180° domain wall on (100) in polar orthorhombic (Pca21) ZrO$_2$, with the tetragonal pattern reversed and the polar layers in register / r2SCAN+rVV10 / mean bond length of Zr (inside a domain) 2.160 Å / mean bond length of Zr (at the wall) 2.172 Å / mean bond length of Zr (at the moving wall's transition state) 2.162 Å
the 180° domain wall on (010) in polar orthorhombic (Pca21) Zr0.750Ce0.250O2, with the tetragonal pattern reversed and the polar layers in register, which is locally Pbca, one random arrangement of 168 sites / r2SCAN+rVV10 / mean bond length of Zr (inside a domain) 2.174 Å / mean bond length of Ce (inside a domain) 2.316 Å / mean bond length of Zr (at the wall) 2.168 Å / mean bond length of Ce (at the wall) 2.288 Å
the 180° domain wall on (010) in polar orthorhombic (Pca21) Zr0.806Ti0.194O2, with the tetragonal pattern kept and the polar layers in register, one random arrangement of 216 sites / r2SCAN+rVV10 / mean bond length of Zr (inside a domain) 2.162 Å / mean bond length of Ti (inside a domain) 2.029 Å / mean bond length of Zr (at the wall) 2.219 Å / mean bond length of Ti (at the wall) 1.987 Å
180° domain wall on (110) in polar orthorhombic (Pca21) Hf$_{0.5}$Zr$_{0.5}$O$_2$, a twin that exchanges a and b, by the operation (b,-a,-c), cations ordered in planes that alternate along c / r2SCAN+rVV10 / mean bond length of Zr (inside a domain) 2.160 Å / mean bond length of Hf (inside a domain) 2.144 Å / mean bond length of Zr (at the wall) 2.159 Å / mean bond length of Hf (at the wall) 2.167 Å / mean bond length of Hf (at the moving wall's transition state) 2.202 Å / mean bond length of Zr (at the moving wall's transition state) 2.225 Å